[HSE06+D3(BJ)] SnNbS2Se2 [P-3m1], (0001) biaxial strain, ε = -0.5%: DOS within ~0.2 eV of E_F = 0.271 states/eV per atom
[HSE06] CaAuAs [P-6m2]: heat of formation = -0.90 eV/atom